Computed values

## SnNi2O4 [Fd-3m]
r2SCAN results
remark: not the ground state
net magnetic moment: 0.57 μB/atom

## CuAgMo3Ti3 [R3]
HSE06 results
volume: 15.5 Å³/atom

## NbAu3Se2STe [Cm]
PBEsol results
mean electron effective mass: 0.23 m_e

## nickel diarsenate (Ni2As2O7) [C2/m], at p = 15 GPa
LDA+U results
largest spin moment on one atom: 1.765 μB